First-principles data

crystal & space group & system & theory & remark & result \\
\hline
Au$_9$CuIn$_2$ & P4/mmm, no. 123 & neutral interstitial Au, 24-atom simulation cell & r²SCAN & - & largest shift of a host atom 2.812 Å \\
InGa$_3$AlP$_4$Sb & Pm, no. 6 & - & MACE-MPA-0+D3(BJ) (machine-learned potential) & - & bulk modulus 77 GPa \\
HfMoN2 & P312 & W substituting for Mo (site 1 of 3), 1 in 9 & HSE06 & - & density of states within about 0.4 eV of the Fermi level 0.250 states/eV per atom \\
InGaPSb & Cm, no. 8 & (010) facet, 6.3-Å-thick slab & PBEsol & - & calculated band gap 0.22 eV \\
ScZr8 & I4/mmm & - & MACE-MPA-0 (machine-learned potential) & without LO-TO splitting & top optical phonon 135 cm-1 \\
CdIn$_4$Sn$_4$ & Cm, no. 8 & - & PBEsol & - & volume 25.4 Å³/atom \\
W$_2$RhAl$_5$ & P4/mmm, no. 123 & neutral Al on the Rh site, 32-atom supercell, referenced to the pure elements & PET-OMAD-S (machine-learned potential) & - & defect formation energy -0.54 eV \\
TiP2S6 & R3 & sheet, 1 layer & PBEsol+DMFT & - & largest lasting moment of a d shell in the paramagnet 0.000 μB; largest instantaneous moment of a d shell 1.437 μB \\
Ni$_2$Sn$_3$ & - & (0001)-oriented slab, thickness of about 11 Å, with substitution of the outermost Ni by Co & r²SCAN & doubtful & work function 3.91 eV \\
Ga$_4$AlP$_2$As$_3$ & Imm2, no. 44 & - & PBEsol & - & calculated widest gap near the Fermi level 1.083 eV; calculated gap between filled and empty levels 1.083 eV \\
Zr$_3$NbN$_4$ & R$\bar{3}$m, no. 166 & Mo dopant on a Nb site, sublattice concentration 1/4 & SG4 & - & substitution energy 1.72 eV \\
BiSb$_3$Se$_4$Te$_2$ & - & P dopant on a Te site (next to 1 Bi and 5 Sb) in a sheet, sublattice concentration 1/4 & PBEsol & doubtful: the moment doesn't fit the electron count, so bands are partly filled on this k-mesh & net spin moment of the cell 0.712 μB; largest spin moment on one atom 0.072 μB \\
Ag$_3$Cu$_7$ & P4/mmm, no. 123 & (101) facet, 8.4-Å-thick slab & r²SCAN & - & surface energy 1.48 J/m2 \\
BaCu$_2$Se$_2$ & P$\bar{3}$m1, no. 164 & (11$\bar{2}$0) facet, 4.2-Å-thick slab & r²SCAN & - & surface energy 0.27 J/m2 \\
Hg$_2$ZnS$_3$ & Cmc2$_1$, no. 36 & (010) facet, 3.5-Å-thick slab & PBEsol & - & surface energy 0.23 J/m2 \\
TaVMn & Imma, no. 74 & neutral Mn vacancy, 36-atom supercell, referenced to the pure elements & r²SCAN & - & defect formation energy 2.71 eV \\